DFT results

slab model of the orthorhombic Pca21 HfO2 (010) surface (free-standing, 5 cation layers), polar axis c, bare by r2SCAN+rVV10 (remark: not checked against measurements; it may have no barrier to the lower form; only metastable; the k-mesh can miss a band edge) -> IP (surface with the higher vacuum level) 7.44 eV, E_vac − E_VBM at the surface with the lower E_vac 7.37 eV, depth of the conduction band minimum below the higher of the two surface vacuum levels 3.39 eV, χ (surface with lower E_vac) 3.32 eV, calculated VBM–CBM gap (counting any surface states) 4.05 eV